Computed values

Ga3Al2Sb5 (R3m), -1.5% uniaxial strain along [11-20] / PBE (remark: doubtful: the gap is so narrow that the bands may be crossed or inverted) / calculated E_gap: 0.1 eV [lab value: Al0.4Ga0.6Sb (alloy, F-43m): band gap = 1.16 eV (300 K, cast ingot, p-type 8.6e17 to 2.8e18 cm-3, optical)]
YMn2NbO6 (P21/c) / r2SCAN / total magnetic moment per atom: 0.0 Bohr magnetons per atom